Calculated properties

Formula, System, Method, Ga–F distance (bond broken in the reaction) [angstrom], Bond order (Mayer) of the Ga–F bond broken on going from reactants to products, Al–C distance (bond broken in the reaction) [angstrom], Bond order (Mayer) of the Al–C bond broken on going from reactants to products, Ga–C separation for the bond created by the reaction [angstrom], Gallium-carbon bond order from Mayer analysis for the bond that the reaction forms
product-side complex on the gas-phase ligand-exchange pathway from Ga(CH3)F2 + Al(CH3)3 to Ga(CH3)2F + Al(CH3)2F, spin multiplicity 1, ωB97X-D3(BJ), 1.99, 0.41, 4.01, 0.00, 1.94, 1.12